DFT results

MoO(C<sub>2</sub>H<sub>5</sub>)Cl<sub>2</sub>* dissociation into MoOCl<sub>2</sub>* and C<sub>2</sub>H<sub>5</sub>* on Mo(110) was studied in harmonic transition-state theory on optB88-vdW//rev-vdW-DF2 (remark: the same calculation in rev-vdW-DF2 missed its lab check on barriers; the saddle is mainly another motion than the bond's breaking; further bonds break past the saddle), where its log10 of the forward rate constant in s⁻¹ (200 °C) equals 9.0, its log10 of the forward rate constant in s⁻¹ (300 °C) equals 9.6, its log10 of the forward rate constant in s⁻¹ (400 °C) equals 10.0 and its log10 of the backward rate constant in s⁻¹ (300 °C, per site at unit coverages) equals 7.5.